* 4H-SiC covered by a-Ti$_{0.8}$Mg$_{0.2}$O$_{1.54}$N$_{0.17}$: dielectric-dependent PBE0 (remark: a learned potential made the glass) theoretical insulator gap 4.105 eV
* amorphous Sc0.9La0.1O0.91N0.39 on GaN: dielectric-dependent PBE0 (remark: a learned potential made the glass) theoretical insulator gap 3.861 eV
* amorphous Al2Sn2O7 on monolayer WSe2: dielectric-dependent PBE0 (remark: a learned potential made the glass; this method failed its lab check) theoretical insulator gap 4.338 eV
* 4H-SiC covered by a-Ga$_{0.8}$Nb$_{0.2}$O$_{1.7}$: dielectric-dependent PBE0 (remark: a learned potential made the glass) theoretical insulator gap 5.406 eV
* 4H-SiC covered by a-Ti$_{0.6}$Ca$_{0.4}$O$_{1.6}$: dielectric-dependent PBE0 (remark: a learned potential made the glass) theoretical insulator gap 5.488 eV
* GaSb covered by a-Si$_{0.9}$Mg$_{0.1}$O$_{1.9}$: dielectric-dependent PBE0 (remark: a learned potential made the glass; this method failed its lab check) theoretical insulator gap 8.868 eV
* 4H-SiC covered by a-Sr$_{0.9}$Y$_{0.1}$O$_{1.05}$: dielectric-dependent PBE0 (remark: a learned potential made the glass) theoretical insulator gap 4.340 eV
* Si covered by a-La$_{0.7}$B$_{0.3}$O$_{1.5}$: dielectric-dependent PBE0 (remark: a learned potential made the glass; this method failed its lab check) theoretical insulator gap 6.002 eV
* 4H-SiC covered by a-Mg$_{0.7}$Hf$_{0.3}$O$_{1.3}$: dielectric-dependent PBE0 (remark: a learned potential made the glass) theoretical insulator gap 5.996 eV
* amorphous Si1O1.45N0.36 on In2AsP: dielectric-dependent PBE0 (remark: a learned potential made the glass; this method failed its lab check) theoretical insulator gap 7.398 eV
* amorphous NbTaO5 on 4H-SiC: dielectric-dependent PBE0 (remark: a learned potential made the glass) theoretical insulator gap 5.089 eV
* GaSb covered by a-Al$_{0.7}$Mg$_{0.3}$O$_{1.35}$: dielectric-dependent PBE0 (remark: a learned potential made the glass; this method failed its lab check) theoretical insulator gap 6.956 eV